Ti5Si2Te [I4/mcm] by DFT-r2SCAN → CIE 1976 lightness 75, colour parameter a* -2, b* 5, CIELAB chroma C* 5
CaNi2Al3 [Cmcm] by DFT-r2SCAN → CIE 1976 lightness 73, colour parameter a* 2, b* -2, CIELAB chroma C* 3
Tb2Ni5C3 [P4/mbm] by DFT-r2SCAN → CIE 1976 lightness 73, colour parameter a* 4, b* 5, CIELAB chroma C* 7
Ba2Sn2Sb2P [C2/m] by r²SCAN+rVV10 → CIE 1976 lightness 71, colour parameter a* 1, b* -8, CIELAB chroma C* 8
Zr4InGe [P4/mcc] by DFT-r2SCAN → CIE 1976 lightness 76, colour parameter a* -1, b* 5, CIELAB chroma C* 5
Sc5HfAu6 [Immm] by DFT-r2SCAN → CIE 1976 lightness 66, colour parameter a* 11, b* 7, CIELAB chroma C* 13
Sc3Rh4P4 [Immm] by DFT-r2SCAN → CIE 1976 lightness 75, colour parameter a* -2, b* -1, CIELAB chroma C* 2
Sc4IrIn3 [P4/mmm] by DFT-r2SCAN → CIE 1976 lightness 75, colour parameter a* -1, b* 3, CIELAB chroma C* 3